Compound; Symmetry; Case; Theory; Result
SnSi2Ge3; I-4m2; -; PET-OMat-S (machine-learned potential); "arithmetic mean of the Voigt and Reuss shear moduli 38.64 GPa; Young's modulus (Voigt–Reuss–Hill average) 95.36 GPa; elastic constant C11 116.7 GPa; elastic constant C12 21.78 GPa; elastic constant C13 41.26 GPa; elastic constant C33 95.73 GPa"
orthorhombic PtNiGe2(1 0 0); #31; 7.2 Å film; WC; vacuum work function 4.75 eV